PBEsol run on copper zinc gallium selenide CuZn₂GaSe₄ (R3m), substitutional Al impurity at the Zn site (Al_Zn) (site 1 of 2), under +1% of biaxial strain in the (0001) plane (on the ordered crystal's own axes), 12.5% Al finished: lattice parameter a = 4.031 angstrom, cell length c = 38.78 angstrom, mean dopant-site bond length (CN = 4) = 2.441 angstrom, relative variation of the volume per atom = 0.655 %
PBE run on titanium tantalum silicide TiTaSi₄ (F222), substitutional Zr impurity at the Ti site (Zr_Ti), 1 in 6 finished: lattice parameter a = 4.844 angstrom, b = 8.372 angstrom, cell length c = 8.651 angstrom, mean dopant-site bond length (CN = 14) = 2.898 angstrom, relative variation of the volume per atom = 1.310 %
RPBE run on Zn₂SSe (11-20) surface (R3m), 5.8 Å film finished: ionization potential = 5.7 eV
PBE run on C54 titanium disilicide, neutral Si vacancy (V_Si), 36-atom cell finished: average outward movement of the atoms coordinating the defect site = -0.024 angstrom, maximum host-atom displacement = 0.107 angstrom